1. bare Si(100), with buckled dimers (p(2×2)), band of the umbrella of CH3 bonded to N (4 modes per cell) at the reacting site after the step Hf(NEtMe)4 → Hf(NEtMe)3* + NEtMe*, 1.2 nm² cell: r2SCAN+rVV10 (remark: not checked against measurements; the product may have lower forms) per-cell infrared absorption intensity for light polarized normal to the surface 1.6 km/mol
2. ordered AlSb0.75As0.25 (space group P-43m, #215), boron at an interstitial site, an ordered alloy: DD-RSH-CAM nearest-neighbour B–Al distance, charge state +1 2.00 Å, nearest-neighbour B–Al distance, charge state 0 2.04 Å, nearest-neighbour B–As distance, charge state -1 1.98 Å
3. reaction Ti(N(CH3)2)4* → Ti(CH3NCH2)(N(CH3)2)3* + H* on Si/Ti-terminated C54-TiSi2(131) (axes a < b < c): optB88-vdW//rev-vdW-DF2 (remark: this method puts whole depositions too far uphill) ΔE of reaction with adsorbates at infinite separation -0.29 eV
4. the reaction 3 Al(N(CH3)2)3(g) + 2 NiCp(NO)(g) + 9/2 H2(g) → Ni2Al3(s) + 2 CpH(g) + 3 HN(CH3)2(g) + 6 CH3NCH2(g) + 2 NH3(g) + 2 H2O(g): RPBE//rev-vdW-DF2 (remark: this method missed its lab check, putting depositions too far uphill) ΔE_elec of reaction -2.05 eV, Gibbs free energy of reaction at 200 °C and 1 bar partial pressure of each gas -6.68 eV, Gibbs free energy of reaction at 300 °C and 1 bar partial pressure of each gas -7.69 eV, Gibbs free energy of reaction at 400 °C and 1 bar partial pressure of each gas -8.68 eV